DFT results

Within HSE06 on r²SCAN geometries, an O atom (bonded to 2 In and 2 Ga; to 2 In, 1 Ga and 1 Zn without the defect; 3.94 Å from the defect) at an O vacancy with one H 3.0 Å away (charge -1; as H on metal; the missing O was bonded to 1 In, 1 Ga and 1 Zn; the metals nearest to the vacant site are Zn at 1.6 Å, In at 2.0 Å, Ga at 2.5 Å, Zn at 3.1 Å and Zn at 3.5 Å) in amorphous InGaZnO4 (cooled at 270 K/ps) (remark: such values missed their lab check; a learned potential made the glass; it may ionize in a larger cell; metals trap two of the electrons, and in HSE06 such forms are almost never as stable as charge +1; includes a lasting rearrangement of the glass) is found to have a quadrupole coupling C_Q of ¹⁷O of 1.39 MHz. Within rev-vdW-DF2, the band of the torsion of OH bonded to Zr (mixed with the bend of OH bonded to Hf and Zr; one mode per cell) at the reacting site after the step O-HfCl3* + H2O → O-HfCl2(OH)* + HCl (earlier: HfCl4 binds at O-H and loses Cl as HCl) on hydroxylated m-ZrO2(-111) with 4.5 bridging OH/nm² (1.3 nm² cell) (remark: such values missed their lab check in r2SCAN+rVV10; the product may have lower forms) is found to have a harmonic wavenumber of 561 cm-1. an additional Br atom in a-Ti42Si8N50 (in one cell, at the most stable site, with nearby atoms Ti 2.50, Ti 2.60, Ti 2.71, Ti 2.84, Ti 3.12 Å away) was studied in r²SCAN (remark: a most stable site has a host atom moved to another place, and a lower one may have been missed; a learned potential made the glass), where its Bader charge of Br equals -0.74 e, its rough partial volume of Br equals 13.5 Å³ and its largest displacement of a host atom (one of N) equals 2.22 Å. Within harmonic transition-state theory on optB88-vdW//rev-vdW-DF2, Al–F bond scission of AlF* to Al* + F* over Rh(100) (remark: the same calculation in rev-vdW-DF2 missed its lab check on barriers) is found to have a log10 of the forward rate constant in s⁻¹ (200 °C) of -9.2, a log10 of the forward rate constant in s⁻¹ (300 °C) of -5.4, a log10 of the forward rate constant in s⁻¹ (400 °C) of -2.8, a log10 of the backward rate constant in s⁻¹ (300 °C, per site at unit coverages) of 9.5 and a log10 of the reaction probability per collision from the gas (300 °C) of 0.0. Within LAK on r²SCAN geometries, an In atom (bonded to 6 O; 3.17 Å from the defect) at interstitial H (charge +1; as a hydroxyl; nearest metals In at 2.4 Å, In at 2.6 Å, Zn at 2.8 Å, In at 2.8 Å and In at 2.8 Å) in a-InZnO (In:Zn = 5:1) (remark: such values missed their lab check, which had only other elements; a learned potential made the glass) is found to have a quadrupole coupling C_Q of ¹¹⁵In of 279 MHz. Within LDA, Cd-doped wurtzite ZnO with Cd on 25% of cation sites ((0001) film at 0% biaxial strain, one quasi-random Zn36Cd12O48 cell, lowest unconstrained path found for polarization reversal in 48 formula units) (remark: not checked against measurements) is found to have a switching barrier of 59.6 meV per formula unit. Within PBEsol, the band of the Se-H stretch of weakly hydrogen-bonded SeH bonded to Si (one mode per cell) at the reacting site after the step H2Se(g) → SeH* + H* (at the two atoms of one dimer (bare Si and bare Si)) on otherwise chlorine-saturated 2×1 silicon (001) surface (2.4 nm² cell) (remark: the product may have lower forms) is found to have a harmonic wavenumber of 2265 cm-1. Within rev-vdW-DF2//r²SCAN+rVV10, the reaction F(g) → F(surface) on initially bare Ru(10-10), after adsorbing 8.7 F per nm² (0.92 nm² cell) (remark: r2SCAN+rVV10 missed its lab check; its electronic state is in doubt; r2SCAN+rVV10's magnetism here may be an artefact) is found to have a mean reaction energy (from zero up to this coverage) of -4.31 eV. Within r²SCAN+rVV10, perovskite BaZrO3 with 1 Ce for Zr in 8 formula units (stress-free, space group R-3) (remark: not checked against measurements) is found to have a mean bond length of Ba of 2.941 Å, a shortest bond of Ba of 2.737 Å, an effective coordination number of Ba of 11.1, a largest displacement of Ba from its ideal site of 0.06 Å, a mean bond length of Zr of 2.106 Å and a shortest bond of Zr of 2.057 Å. Within rev-vdW-DF2 on r²SCAN+rVV10 geometries, isolated Mg atom on defective free-standing ML GaSe (one V_Se, upper face) (remark: the same calculation in r2SCAN+rVV10 missed its lab check; may not be converged; a lower state that displaces an atom of the sheet isn't counted) is found to have a binding energy (at its deepest site, against the free atom, positive if bound) of 0.56 eV and an energy relative to an adatom on the pristine sheet (at its deepest site) of -0.36 eV. a Si₂Ge-back-bonded Ge dangling bond near the interface of SiO2 with strain-free Si0.25Ge0.75(001) (0.9 Å into the Si0.25Ge0.75 from interface 1, total charge 0, reaction: among the atoms of Ge• + HCl, a step that breaks Cl-H and forms Ge-H and Si-Cl) was studied in r²SCAN (remark: one path at one site in one model; only one step of a longer route, starting from an intermediate; not checked against measurements), where its energy of the initial state relative to the neutral dangling bond alone and HCl in the gas equals 0.12 eV. Within ωB97M-V//ωB97X-D3(BJ), the gas-phase insertion MoH2(EtCp)2 + SiF2 → MoH(SiHF2)(EtCp)2 (remark: this method missed its lab check on transition metals' reaction enthalpies) is found to have a reaction enthalpy at 298 K of -194.1 kJ/mol, a Gibbs energy of reaction at 100 °C and 1 bar of -123.1 kJ/mol, a Gibbs energy of reaction at 200 °C and 1 bar of -103.7 kJ/mol, a Gibbs energy of reaction at 300 °C and 1 bar of -84.5 kJ/mol and a Gibbs energy of reaction at 400 °C and 1 bar of -65.3 kJ/mol. Within LC-ωPBE-D3(BJ)/SMD//B3LYP-D4, cleavage of the Si-O bond in Si(CF3)(OH)2-OSiH3 by aqueous OH⁻, a cluster model for low-k dielectrics and silane monolayers (3 further explicit waters, etchant at 1 mol/L, associative path) (remark: this method missed its lab check; the change with temperature is unreliable) is found to have a log10 of the Eyring rate per bond in s⁻¹ (80 °C, 1 mol/L of etchant) of 5.3. the aqueous equilibrium [Ga(H2O)6]³⁺ + C6H6NO6³⁻ ⇌ [Ga(C6H6NO6)(H2O)2] + 4 H2O (ligand, in any protonation state: nitrilotriacetate) was studied in PBE0-D3(BJ)/SMD//B3LYP-D4 with no outer waters (remark: the same calculation in ωB97M-V/SMD missed its lab check; the method's mean absolute error on like measurements is 10.0 log units), where its log10 of the binding constant at 25 °C equals 50.1. the gas-phase dissociation Fe(CO)4(PF3) → Fe(CO)4 + PF3 was studied in ωB97M-V//ωB97X-D3(BJ) (remark: not checked against measurements; the double hybrid and the other functionals disagree; a ground state's spin is unsure), where its bond dissociation energy at 0 K equals 1.41 eV. An N atom (bonded to 2 C and Hf) of intact adsorbed Hf(NMe2)4 on OH/H2O-terminated AlN(0001) (3:1, one adsorbate on each top Al atom) (coverage 1.00 per nm²) was studied in r²SCAN ΔSCF on r²SCAN+rVV10 geometries (remark: its lab check passed, but had no case like this; the slab has an unscreened polarization field; the surface is metastable, as it has a lower form; the slab's own field lowers the top's lines by roughly 0.55 eV against the substrate's; at best metastable, as a reacted form is lower), where its core-level N 1s binding energy (from the vacuum level of the adsorbate-free surface, calibrated to one measured line) equals 402.06 eV, its core-level N 1s binding-energy shift (relative to the substrate's own line) equals 0.27 eV and its initial-state part of the N 1s shift (relative to the substrate's own line) equals -0.31 eV.